compound; system; method; remark; result
gaseous Ru(CO)⁺; quartet, cation of: carbonylruthenium; ωB97X-D3(BJ); -; "harmonic wavenumber of normal mode 1 of 4 in order of increasing frequency 332 cm-1; harmonic wavenumber of normal mode 2 of 4 in order of increasing frequency 334 cm-1; harmonic wavenumber of normal mode 3 of 4 in order of increasing frequency 398 cm-1; harmonic wavenumber of normal mode 4 of 4 in order of increasing frequency 2268 cm-1"
a-Al2O3 (7.2 F/nm²); "surface Al atom (bonded to 2 F and O, and to 2 F of the adsorbate; 0.9 Å below the adsorbate-free surface's top heavy atom) beside reacted NF3 (split into NO (with O from the slab, with no bond to the surface) and 3 × F (on Al)), adsorbate coverage of 0.90 per nm²"; PBEsol ΔSCF on r2SCAN+rVV10 geometries; "its lab check passed, but had no case like this; one small patch, and a learned potential made the glass; the surface is metastable, as it has a lower form; its calibration, in a metal, may not carry over; other products may be lower"; Al 2p3/2 core-level binding energy (CLBE, from the surface's pre-adsorption vacuum level, aligned to one measured peak) 81.71 eV